First-principles data

ordered Cd0.8Zn0.2Se0.8S0.2 (P1)
functional: Stillinger-Weber (force field)
shear modulus (Hill average): 32.70 GPa
Young's modulus (Hill average): 82.60 GPa
highest zone-centre vibration of the computed cell: 401.9 cm⁻¹
energy of mixing from Cd4ZnS5 and Cd4ZnSe5 in the I-4 structure: 1.904 meV/atom
Poisson's ratio (Hill average): 0.263
longitudinal speed of sound in a polycrystal: 4.299 km/s